Computed values

bismuth nickel oxide (BiNiO3) (space group P-1, No. 2)
functional: r2SCAN+U
shear modulus: 66 GPa
modulus of elasticity: 170 GPa